Calculated properties

trigonal ordered Sc4.5Al1.5N (space group P-3m1) (at 8 GPa) was studied in TM (remark: doubtful: the average over energy may be far from the value at the Fermi level itself, and can even change the other way), where its density of states within about 0.4 eV of the Fermi level equals 0.731 states/eV per atom.

Within optB88-vdW, monoclinic C2H8IN (space group C2/m) (at 4.5 GPa) is found to have a volume of 9 Å³ per atom.

Within MS-PBEl, orthorhombic YbCl2 (space group Pnnm) (remark: 4f levels left out) is found to have a calculated band gap of 6.3 eV.

Within HSEsol, B2 RhAl (-1% biaxial strain in the (110) plane) is found to have a calculated band gap of 0.0 eV.